Calculated properties

| crystal | symmetry | functional | bulk modulus B [GPa] |
|---|---|---|---|
| BiY3Te2 | Immm | r2SCAN+rVV10 | 65 |
| AlAgSeS | I212121 | r2SCAN meta-GGA | 63 |
| AuGeF6 | P-1 | r2SCAN+rVV10 | 35 |
| In5CuSe4S4 | P-42m | r2SCAN+rVV10 | 39 |
| Ir2Ni | C2/m | r2SCAN meta-GGA | 306 |
| SrAgScTe2Se | Cmcm | r2SCAN+rVV10 | 49 |
| Au2P3 | C2/m | r2SCAN meta-GGA | 95 |
| MgAs2Te4 | R-3m | r2SCAN+rVV10 | 36 |
| Nb4Ta5Ti | C2/m | r2SCAN meta-GGA | 182 |
| C6H7N3 | P21/c | r2SCAN+rVV10 | 13 |
| BaBr2·2H2O | C2/c | r2SCAN meta-GGA | 28 |
| Ca2Ge2Si | C2/m | r2SCAN meta-GGA | 51 |